Q: What does r2SCAN meta-GGA give for monoclinic AgSeO4 (C2/c, #15)?
A: The shear modulus G is 13 GPa and the tensile modulus is 32 GPa.

Task: estimate the r2SCAN+rVV10 result for monoclinic Na-Sn-Bi compound Na4Sn2Bi5 (P2/m, #10).
Answer: shear modulus G 12 GPa and tensile modulus 32 GPa

Task: estimate the r2SCAN meta-GGA result for orthorhombic Ba2YCu2CoO7 (Ima2, #46).
Answer: shear modulus G 52 GPa and tensile modulus 133 GPa

Task: estimate the r2SCAN meta-GGA result for hexagonal Zr-Be compound ZrBe2 (P6/mmm, #191).
Answer: shear modulus G 100 GPa and tensile modulus 237 GPa